Calculated properties

La2Ni2Ga (P4/mbm) | r2SCAN | zz component of the La electric-field-gradient tensor in its principal axis system: 5.54 ×10²¹ V/m² | asymmetry parameter of the electric field gradient at La: 0.79 | magnitude of the La quadrupole coupling constant: 27.6 MHz | highest nuclear quadrupole resonance frequency of lanthanum: 5.52 MHz | zz component of the Ni electric-field-gradient tensor in its principal axis system: 6.05 ×10²¹ V/m² | asymmetry parameter of the electric field gradient at Ni: 0.17
Al5Mg7Ba (Imm2, orthorhombic) | r2SCAN | Re(ε) at 633 nm: -23 | Im(ε) at 633 nm: 23
PdRb2F6 (P6_3mc, hexagonal) | HSE06 | calculated minimum direct band gap: 4.67 eV | calculated E_g (with SOC): 4.59 eV
Sn3CuLa2 (Cm, monoclinic), Mössbauer hyperfine parameters of 119Sn | r2SCAN | mean isomer shift δ with respect to CaSnO3 or SnO2: 2.04 mm/s
C15H10BF2NO (P-1, triclinic) | r²SCAN+rVV10 | bulk modulus K: 15 GPa
InAuNb2 (I4/mmm, tetragonal) | r2SCAN | modulus of elasticity in shear: 49.0 GPa | Young's modulus of elasticity: 134 GPa | transverse contraction ratio: 0.37 | volumetric mass density: 11.3 g/cm^3 | bulk modulus −V(∂P/∂V): 165 GPa | universal elastic anisotropy (A_U): 6.8
C6H12O14P2Zn (P-1, triclinic) | r²SCAN+rVV10 shifted to the HSE06 gap | static index of refraction (electronic only): 1.64 | ion-clamped dielectric constant: 2.69 | refractive index at a wavelength of 589 nm: 1.66 | birefringence Δn at long wavelengths: 0.219 | birefringence Δn at 589 nm: 0.244 | V_d: 41
Y2Ru2Zn (Immm) | r2SCAN | DOS(E_F): 0.67 per eV per atom
Fe3N2 (Pbcm, orthorhombic) | r2SCAN | volume dependence of the magnetic moment, ∂ln m/∂ln V: 0.69 | bulk modulus −V(∂P/∂V): 151 GPa
Zr2Hf5Sc (Fmm2, orthorhombic) | r2SCAN | mean Bader charge on scandium atoms: 1.23 e | mean Bader charge on hafnium atoms: -0.38 e | mean Bader charge on zirconium atoms: 0.34 e
CuMnSc2C (P4/mmm, tetragonal) | r2SCAN | largest on-site spin moment (sphere-integrated): 2.82 μ_B
DySm2Na3Se6 (C2/m, monoclinic) | r²SCAN+rVV10 | energy spacing of the two uppermost valence bands: 0.00 eV
Fr2LiCrF6 (P-3m1) | HSE06 | maximum magnitude of the atomic-sphere moment μ(Cr): 2.42 μ_B
VCs2F6 (Immm, orthorhombic) | r²SCAN+U | modulus of elasticity in shear: 5.0 GPa | Young's modulus of elasticity: 13.7 GPa | transverse contraction ratio: 0.37 | volumetric mass density: 3.94 g/cm^3 | bulk modulus −V(∂P/∂V): 17.9 GPa | universal elastic anisotropy (A_U): 2.0
GaTi6Sb2 (P-62m, hexagonal) | r2SCAN | average QTAIM atomic volume of Ti: 13.1 Å³ | average QTAIM atomic volume of Ga: 23.2 Å³ | average QTAIM atomic volume of Sb: 30.3 Å³
Cu6Ga6Sn (Immm) | r2SCAN | partial DOS of Cu 3d states at E_F per eV and Cu atom: 0.10 | partial DOS of Ga 4s states at E_F per eV and Ga atom: 0.093 | partial DOS of Ga 4p states at E_F per eV and Ga atom: 0.33 | partial DOS of Sn 5s states at E_F per eV and Sn atom: 0.091 | partial DOS of Sn 5p states at E_F per eV and Sn atom: 0.16